Computed values

[HSE] Sr2Ag2PAs (P-6m2), at 1 GPa: calculated min. direct gap = 0.642 eV
[HSE] LaNiCuZn (R3m): near-Fermi-level density of states (DOS, window half-width ≈ 0.2 eV) = 0.549 states/eV per atom, avg. Fermi velocity v_F = 5.047 10⁵ m/s
[HSE] Ta2CrFe (Fm-3m): atomic volume = 14 Å^3/atom
[r2SCAN+D3(BJ)] Ruddlesden-Popper K3Zn2F7: one-third of the trace of the high-frequency dielectric tensor = 2.165, static refractive index n(0) averaged over directions = 1.471, extraordinary minus ordinary refractive index = -0.007
[GGA-PBEsol] Ba2CuZnGe2 (P-6m2) (remark: doubtful): c-axis unscreened plasma energy = 0.611 eV, ρ_0λ along c = 306.5 10⁻¹⁶ Ω m²
[r²SCAN] AgMnInSe3 (P1): atomic volume = 27 Å^3/atom
[r²SCAN] PbSnTeSe (P21/m): calculated E_gap = 0.4 eV
[r²SCAN] WBiO4 (Pnc2): lattice parameter b = 5.085 angstrom, c-axis length = 5.564 angstrom, crystallographic density D_x = 8.649 g/cm³
[r²SCAN] Ag2PbSeTe2 (Cmc21): crystallographic density D_x = 6.400 g/cm³, ⟨d_NN⟩ = 2.713 angstrom, lattice parameter along the a axis = 13.72 angstrom, lattice parameter b = 7.713 angstrom, c-axis length = 7.428 angstrom, mean distance between the lead site and the 4 closest atoms = 2.830 angstrom
[MACE-MPA-0 (machine-learned potential)] Sr2N2Cl (C2/c), -2% biaxial strain in the (001) plane (remark: without LO-TO splitting): highest Γ-point phonon frequency = 1279 cm^-1
[GGA-PBEsol] ZrRuAg2 (P4/mmm): basal-plane ρλ = 53.59 10⁻¹⁶ Ω m², ρ_0λ along c = 37.58 10⁻¹⁶ Ω m², VRH Poisson's ratio = 0.306, longitudinal sound speed in the polycrystalline material = 5.083 km/s, polycrystalline transverse sound velocity = 2.688 km/s, Debye temperature from elastic constants = 351.8 K
[r²SCAN] ZnAlAsSe (R3m): lattice parameter along the a axis = 4.009 angstrom, c-axis length = 19.62 angstrom, crystallographic density D_x = 4.492 g/cm³, ⟨d_NN⟩ = 2.431 angstrom
[HSE] BaPdZnAl (R3m): heat of formation = -0.6 eV per atom
[HSE] Hf2Ni2Sn (Cmmm): calculated E_gap = 0.0 eV
[HSE] Mg6ZrTe8 (Fm-3m): calculated E_gap = 0.9 eV
[rev-vdW-DF2] ordered Hf2In0.5Al0.5 (P-6m2) (remark: doubtful: it includes the strain energy of another functional's geometry): heat of formation = -0.2 eV per atom